Simulation summary

Na₂CaCd₂Te₄ (No. 12)
functional: PBEsol+D3
theoretical minimum direct band gap: 1.111 eV